- Sc₆Mg₅Sb in Cmmm, no. 65: r²SCAN field gradient Vzz (Sb) -1.87 ×10²¹ V/m², field gradient's asymmetry (Sb) 0.92, quadrupole coupling size (Sb) 24.6 MHz, highest NQR line (Sb) 6.59 MHz
- Y₂RuZn₁₆ in R3m, no. 160: r²SCAN absorption of a small sphere in water (400 to 700 nm) 15 μm²/μm³, absorption of a small sphere in water (700 to 1350 nm) 4.0 μm²/μm³
- Li₅CrBr₄Cl₄ in Cmmm, no. 65: r²SCAN+U volume 20.8 Å³ per atom
- BaPdO(AsO₄) in C2/c, no. 15: r²SCAN field gradient Vzz (Ba) 5.85 ×10²¹ V/m², field gradient's asymmetry (Ba) 0.16, quadrupole coupling size (Ba) 33.4 MHz, highest NQR line (Ba) 16.8 MHz, field gradient Vzz (As) 6.63 ×10²¹ V/m², field gradient's asymmetry (As) 0.62
- TlLuSiS₄ in P2₁2₁2₁, no. 19: r²SCAN mean Bader basin volume (Tl) 32.8 Å³, mean Bader basin volume (Lu) 14.1 Å³, mean Bader basin volume (Si) 5.3 Å³, mean Bader basin volume (S) 29.8 Å³
- Sc2Fe2Co15 in R-3m: r²SCAN magnetic moment 1.59 μB per atom
- La8MgHf4O20 in Pm: r²SCAN computed band gap 1.12 eV
- LaSc₃S₆ in P2₁/m, no. 11: r²SCAN shifted to the HSE06 gap computed onset above band gap 0.75 eV, onset of direct absorption at 10 per μm 3.13 eV, direct absorption at 589 nm 0.58 per μm, efficiency of an ideal solar cell 0.5 μm thick by direct absorption 12.8 %
- C₁₉H₁₅OP in P1̄, no. 2: r²SCAN+rVV10 energy above hull 209 meV/atom, cohesive energy 5.23 eV/atom, density 1.36 g/cm³
- TiN in P6₃/mmc, no. 194: r²SCAN states at the Fermi level per eV per atom of its element (Ti 3d) 0.86, states at the Fermi level per eV per atom of its element (N 2p) 0.065
- Y6SnTe3Se2 in C2/m: r²SCAN+rVV10 states at Fermi level with spin-orbit coupling 0.41 per eV per atom
- Ti₂V(PO₄)₃ in R3̄c, no. 167: r²SCAN+U other spins edge below the valence band top 0.57 eV, other spins edge above the conduction band bottom 1.24 eV
- NpOF₄ in I4/m, no. 87: r²SCAN+rVV10 electron effective mass 4.20 electron masses
- BiMnCr₂O₈ in Cmmm, no. 65: r²SCAN+U reflectance (450 nm) 26 %, reflectance (550 nm) 23 %, reflectance (633 nm) 25 %, reflectance (650 nm) 25 %
- BaSr15Ca4 in P4/mmm: r²SCAN mean Bader charge (Ba) 0.43 e, mean Bader charge (Sr) 0.32 e, mean Bader charge (Ca) -1.30 e
- C₇H₅Br₂O₂Re in P2₁/m, no. 11: r²SCAN+rVV10 formation energy -0.26 eV per atom
- MnIr₃ in Cmmm, no. 65: r²SCAN field gradient Vzz (Mn) 1.67 ×10²¹ V/m², field gradient's asymmetry (Mn) 0.03, quadrupole coupling size (Mn) 13.3 MHz, highest NQR line (Mn) 4.00 MHz
- KCoScF₆ in P312, no. 149: r²SCAN+U site moments (Co) 2.65 μB
- Hf₆CoSn₂ in P6̄2m, no. 189: r²SCAN unscreened plasma energy of free electrons 4.08 eV, least unscreened plasma energy over polarisations 1.90 eV, lowest plasmon 17.44 eV, sunlight absorbed by an opaque piece 46 %, daylight through a 10 nm film 26 %, width of hyperbolic range 0.00 eV
- LaYSbTe in R3m, no. 160: r²SCAN+rVV10 mean Bader basin volume (La) 24.4 Å³, mean Bader basin volume (Y) 17.2 Å³, mean Bader basin volume (Sb) 42.7 Å³, mean Bader basin volume (Te) 42.6 Å³
- KLu(SeO4)2 in R-3: r²SCAN field gradient Vzz (K) 1.39 ×10²¹ V/m², field gradient's asymmetry (K) 0.00, quadrupole coupling size (K) 2.02 MHz, highest NQR line (K) 1.01 MHz, field gradient Vzz (Lu) -4.33 ×10²¹ V/m², field gradient's asymmetry (Lu) 0.00
- ZrCu₉ in C2/m, no. 12: r²SCAN computed band gap 0.00 eV
- Zn₃BeTe₄ in P4̄3m, no. 215: r²SCAN with spin–orbit coupling r2SCAN gap with the coupling 2.04 eV
- Pt₂AgAu in C2/m, no. 12: r²SCAN electrons per atom (filled shells, Pt 5d) 9.0, band centre from the Fermi level (filled shells, Pt 5d) -2.78 eV, electrons per atom (filled shells, Ag 4d) 9.8, band centre from the Fermi level (filled shells, Ag 4d) -4.36 eV, electrons per atom (filled shells, Au 5d) 9.7, band centre from the Fermi level (filled shells, Au 5d) -4.16 eV